First-principles data

Within r2SCAN, the (10-14) surface of SrCaO2 [R-3m] (ending in SrCaO2 over SrCaO2) is found to have an outer atoms move out from slab middle (O) of -0.07 Å, an outer atoms move out from slab middle (Sr) of 0.06 Å and an outer atoms move out from slab middle (Ca) of -0.11 Å.
YSc3O(100) surface [No. 14] (terminated by Y over Sc) was studied in r2SCAN, where its outer atoms move out from slab middle (Y) equals -0.06 Å.
CuSi2P3(010) surface [No. 44] (terminated by SiP over CuP) was studied in r2SCAN, where its outer atoms move out from slab middle (Si) equals -0.47 Å and its outer atoms move out from slab middle (P) equals 0.38 Å.
Within r2SCAN, tetragonal LaPt2Ge2(100) surface (terminated by LaPt2Ge2 over LaPt2Ge2) is found to have an outer atoms move out from slab middle (La) of -0.14 Å.
Within r²SCAN+rVV10, In2GaAs3(100) surface [No. 119] (terminated by In2GaAs3 over In2GaAs3) is found to have an outer atoms move out from slab middle (In) of -0.44 Å and an outer atoms move out from slab middle (Ga) of -0.51 Å.
Within r²SCAN+U, MnSnF6(0001) surface [No. 148] (terminated by a half layer of Mn over 3 F) is found to have an outer atoms move out from slab middle (Mn) of -2.23 Å.
Within r2SCAN, Sc2CoIn(102) surface [No. 123] (terminated by Sc over CoIn) is found to have an outer atoms move out from slab middle (Sc) of 0.15 Å.
Within r2SCAN, the (10-11) surface of Zr3ON [R-3] (ending in Zr over O) is found to have an outer atoms move out from slab middle (Zr) of -0.19 Å.